Calculated properties

Ge11Si3Se20S8 (P222, no. 16) was studied in HSEsol, where its theoretical lowest direct bandgap equals 2.21 eV, its theoretical band gap with SOC equals 2.06 eV, its density equals 2.71 g cm⁻³ and its E_compound − E_competing phases equals 48 meV per atom.
TlF3 (thallium fluoride) (R-3c, no. 167) was studied in G₀W₀@r²SCAN (with r²SCAN's spin-orbit coupling added), where its theoretical spin-orbit-corrected G0W0 minimum direct gap equals 4.47 eV and its theoretical difference between the direct and fundamental band gaps (G0W0+SOC) equals 0.00 eV.
BiInO2 (P63/mmc) was studied in r²SCAN+rVV10, where its V/N equals 16.6 Å3/atom.
Within the Boltzmann equation for a metal (r²SCAN, scaled by Ziman's formula, with PBEsol's spin-orbit correction), Y3Bi2Te (Immm) is found to have a phonon-limited resistivity at 77 K from the Ziman formula (r2SCAN, including any spin-orbit correction) of 4.78 uOhm cm.
Hg2SiSe4 (I-42m) was studied in r²SCAN, where its V/N equals 28.2 Å3/atom.
Within r²SCAN+U, K5Cu3O4 (potassium copper oxide) (P-1, no. 2) is found to have a V/N of 21.2 Å3/atom.
Within r²SCAN, Sc4Sb3Se (Cmmm, no. 65) is found to have a K0 of 73 GPa.
Rb2WO2F4 (Ama2, no. 40) was studied in r²SCAN, where its V/N equals 16.8 Å3/atom.
CoNi7B8 (cobalt nickel boride) (Cmm2, no. 35) was studied in r²SCAN, where its V/N equals 7.9 Å3/atom.
Within Boltzmann equation in PET-MAD, on a structure that the potential relaxed and DFT didn't, LuRh3O6 (lutetium rhodium oxide) (C2/m, no. 12) (temperature: 300) is found to have a mean LTC at room temperature (phonon Boltzmann equation, machine-learned force field) of 19.80 W m-1 K-1, a κL along the highest-κL direction (BTE, MLIP, 300 K) of 29.74 W m-1 K-1, a phonon thermal conductivity κph in the direction where it is lowest, from the Boltzmann equation with an ML potential at room temperature of 7.44 W m-1 K-1, a MLIP-based Boltzmann-transport lattice thermal conductivity anisotropy (highest/lowest direction) at room temperature of 4.00, a κL,avg (300 K, isotopically pure, BTE, MLIP) of 19.82 W m-1 K-1 and an average phonon linewidth-to-frequency ratio at room temperature from the Boltzmann transport equation with a machine-learned interatomic potential of 0.87 %.
LuB4 (lutetium boride) (P4/mbm, no. 127) was studied in r²SCAN, where its density equals 7.43 g cm⁻³, its E_compound − E_competing phases equals -94 meV per atom, its cohesive energy (E_coh) equals 6.42 eV per atom and its total DOS at the Fermi energy equals 0.09 per eV per atom. When it is measured, the density is 7.52 g/cm³ (tetragonal).
A (101) slab of Mg2ZnN2 (magnesium zinc nitride) (I4/mmm, no. 139) was studied in r²SCAN, where its IP equals 4.32 eV.
Na2Ba2O (sodium barium oxide) (P63/mmc, no. 194) was studied in r²SCAN, from the optical spectrum, where its intraband plasma frequency equals 2.05 eV.
Within r²SCAN, TlBaYSi3O9 (P-1) is found to have a V/N of 14.4 Å3/atom.
Within a model fitted to full electron-phonon transport (PBEsol, on bands fitted to HSE06's, with spin-orbit coupling), TiAuAl intermetallic (F-43m, no. 216) (carriers: holes) is found to have a p-type PF_max (averaged over directions, model fitted to full electron-phonon matrix elements) of 29 μW/(cm K²).
Within r²SCAN, Al2Ge2O7 (P-1, no. 2) is found to have a net magnetic moment μ of 0.00 Bohr magnetons per atom.
Within HSE06, R-Nb2O5 (temperature: 300) is found to have a κph at room temperature along the most thermally conductive direction, from the BTE at the HSE06 level of 11.96 W m-1 K-1, a HSE06-BTE average κ_lat at room temperature with no isotope scattering of 10.23 W m-1 K-1, a four-phonon scattering rate normalized to the total rate for heat-carrying phonons at room temperature (BTE at the HSE06 level) of 8.0 %, a κ-weighted median phonon MFP (HSE06, BTE, 300 K) of 28.0 nm, a HSE06 lattice thermal conductivity in the a direction at room temperature from the phonon BTE of 8.07 W m-1 K-1 and a HSE06 phonon thermal conductivity in the b direction at room temperature from Boltzmann transport theory of 11.96 W m-1 K-1. Experiment gives Nb2O5 (amorphous) a thermal conductivity of 1.1 W/(m K) (film, 298 K, after heating to 500 C, picosecond thermoreflectance).
Ca2SmTaO6 (calcium samarium tantalum oxide) (P21, no. 4) was studied in r²SCAN, where its heat of formation equals -3.45 eV per atom.
Within PBEsol, Na2Au2Zn (I4/mmm) is found to have a net magnetic moment μ of 0.00 Bohr magnetons per atom.
Within r²SCAN+rVV10, TlScSe2 (thallium scandium selenide) (P63/mmc, no. 194) is found to have a heat of formation of -1.46 eV per atom.
Within Boltzmann equation in PET-MAD, on a structure that the potential relaxed and DFT didn't, rock-salt MgS (Fm-3m) (temperature: 300) is found to have a relative coherence contribution to the lattice thermal conductivity at room temperature (BTE, machine-learned potential) of 1.01 %, a proportion of heat-carrying phonon scattering due to 4-phonon interactions at room temperature (Peierls-Boltzmann equation, machine-learning force field) of 20.3 %, a mean free path above which phonons carry half of the heat at room temperature (Boltzmann transport, machine-learned potential) of 20.4 nm, a κ_lat (a axis, 300 K, MLIP-BTE) of 17.77 W m-1 K-1, a lattice thermal conductivity along the b axis at room temperature from the Boltzmann transport equation with a machine-learning potential of 17.77 W m-1 K-1 and a lattice thermal conductivity along the c axis at room temperature (BTE, MLIP) of 17.77 W m-1 K-1.
CsTi3Te3 (P63/m) was studied in r²SCAN+rVV10, where its spin polarization of the current (negative for minority spin) equals 100 %, its root mean square Fermi velocity equals 2.37 10⁵ m/s, its smallest principal value of the plasma frequency tensor equals 0.53 eV, its resistivity × mean free path (ρλ) equals 92.5 10⁻¹⁶ Ω m², its product of bulk resistivity and mean free path along the most favourable axis equals 40.5 10⁻¹⁶ Ω m² and its resistivity–mean free path product along the least favorable axis equals 257.9 10⁻¹⁶ Ω m².
Within r²SCAN, Ag2BeSnS4 (I-42m) is found to have a net magnetic moment μ of 0.00 Bohr magnetons per atom.
SrYBi3Nb2O11Te (P21, no. 4) was studied in r²SCANh, where its theoretical electronic band gap equals 1.20 eV.